| Crystal | System | Functional | Remark | In 1s binding energy shift without final-state effects, relative to the In average in the defect-free film [eV] | Initial-state ΔBE(In 1s) vs. the same atom without the defect [eV] |
|---|---|---|---|---|---|
| non-crystalline InGaZnO₄ | In atom (bonded to 5 O; 3.59 Å from the defect) at interstitial H (charge -1; as H on metal; nearest metals Zn at 1.7 Å, Zn at 1.7 Å, Zn at 2.6 Å, Zn at 2.8 Å and Zn at 3.3 Å) | r2SCAN meta-GGA | not checked against measurements; a learned potential made the glass; usually not the lowest form at this charge; includes a lasting rearrangement of the glass; without the cell's charged background, about 0.2 eV higher per unit of positive charge; with the core hole its sign may differ | -0.01 | -0.04 |